First-principles data

With r²SCAN, we obtain for the In2N4ScY(110) surface (space group P4mm) (film thickness 11.7 Å) an ionization potential (IP) of 3.96 eV. Calculations on a sheet of Hf3PtS8 (space group P2/m) (1L nanosheet) with HSE12 yield an ionization potential (IP) of 6.99 eV. With HSE, we obtain for the Cs2I3K(10-10) surface (space group P-3m1) (film thickness 13.6 Å) an ionization potential (IP) of 5.96 eV. With r²SCAN, we obtain for the LaPPd(11-20) surface (space group P63/mmc) (film thickness 6.3 Å) an ionization potential (IP) of 3.47 eV. With HSE, we obtain for the CSi2Sn(100) surface (space group Fmm2) (film thickness 9.2 Å) an ionization potential (IP) of 5.19 eV. With r²SCAN, we obtain for a sheet of MgPSe3 an ionization potential (IP) of 6.27 eV. With HSE12, we obtain for the Se3TaTl(010) surface (space group Pnma) (film thickness 3.6 Å) an ionization potential (IP) of 6.67 eV. Calculations on the (100) surface of SnGe3 (space group P2/m) (6.8 Å film, hydrogen-capped) with WC (remark: doubtful: a label or description may not fit the structure that was computed) yield an ionization potential (IP) of 4.31 eV. With GGA-PBEsol, we obtain for the (110) surface of Mg2ZnO3 (space group Cmc21) (9.8 Å film) an ionization potential (IP) of 5.96 eV. With vdW-DF2, we obtain for a sheet of NiC4N2H8O4 (space group C2/m) (number of layers: 2) an ionization potential (IP) of 5.14 eV. Calculations on a (100) film of Br4CaK2 (~12 Å thick, indexed on the ordered crystal's axes) with LDA yield an ionization potential (IP) of 6.30 eV. Calculations on the CaHSbZn(11-20) surface (space group R-3m) (film thickness 8.6 Å) with HSE yield an ionization potential (IP) of 4.71 eV. With r²SCAN, we obtain for the perovskite O3RuY(100) surface (film thickness 8.7 Å) an ionization potential (IP) of 4.29 eV. Calculations on the CaK2S4Sn2(010) surface (space group C2/m) (film thickness 8.1 Å) with optPBE-vdW yield an ionization potential (IP) of 4.64 eV. With BLYP, we obtain for the AsBi3Te3(010) surface (space group P21/m) (film thickness 4.3 Å) an ionization potential (IP) of 4.42 eV. Calculations on the K2Se4TlV(001) surface (space group I-42m) (film thickness 11.4 Å) with GGA-PBEsol yield an ionization potential (IP) of 5.38 eV. Calculations on the FH4K5(100) surface (space group Immm) (film thickness 7.8 Å) with r2SCAN+rVV10 yield an ionization potential (IP) of 3.61 eV. Calculations on the (010) surface of α-Rb2Te (space group Pnma) (8.2 Å film) with HSE yield an ionization potential (IP) of 3.70 eV. Measurements on Rb2Te (phase not stated) find an ionisation energy of 3.7 eV (photoemission threshold). With HSE, we obtain for the Ba2Bi2Zn(100) surface (space group Cmc21) (film thickness 7.3 Å) an ionization potential (IP) of 3.59 eV. Calculations on the F6HgPb2(110) surface (space group Immm) (film thickness 10.0 Å) with GGA-PBEsol yield an ionization potential (IP) of 6.88 eV. With r2SCAN+D3(BJ), we obtain for a (110)-oriented surface of Bi2Ti2O7 (bismuth pyrotitanate) (space group C2/m) (film thickness 5.6 Å) an ionization potential (IP) of 6.92 eV. Calculations on a (11-20)-oriented surface of MgZrO3 (magnesium zirconium trioxide) (space group R-3) (film thickness 8.0 Å) with r2SCAN+SOC yield an ionization potential (IP) of 6.59 eV. With HSEsol, we obtain for a (10-11)-oriented surface of In2Te3 (diindium tritelluride) (space group R-3c) (film thickness 9.2 Å) (remark: doubtful: this k-mesh is coarse for a metal) an ionization potential (IP) of 5.83 eV. With LDA, we obtain for a sheet of Ga2In2S3Se (space group Cm) (number of layers: 2) (remark: doubtful) an ionization potential (IP) of 6.08 eV. Calculations on the IrO4Sr(001) surface (space group C2/c) (film thickness 10.2 Å) with r²SCAN yield an ionization potential (IP) of 5.40 eV. With r²SCAN, we obtain for the gamma-tellurium(IV) oxide(100) surface (space group P212121) (film thickness 4.3 Å) an ionization potential (IP) of 6.27 eV. With GGA-PBEsol, we obtain for a (110)-oriented surface of Rb2SiF6 (rubidium fluosilicate) (space group Fm-3m) (film thickness 11.9 Å) an ionization potential (IP) of 8.09 eV. With WC, we obtain for the CdS2TeZn2(11-20) surface (space group P3m1) (film thickness 4.1 Å) an ionization potential (IP) of 5.79 eV. Calculations on the Cl6Pb2Pd(001) surface (space group P21/c) (film thickness 4.0 Å) with HSE yield an ionization potential (IP) of 7.68 eV. Calculations on the Cd3HgSeTe3(010) surface (space group Cm) (film thickness 6.8 Å) with r²SCAN yield an ionization potential (IP) of 5.50 eV. Calculations on the HgSSeZn(11-20) surface (space group R3m) (film thickness 6.0 Å) with r²SCAN yield an ionization potential (IP) of 5.92 eV. With vdW-DF3-opt2, we obtain for the Al2As2GaP(100) surface (space group Immm) (film thickness 3.6 Å) an ionization potential (IP) of 5.08 eV.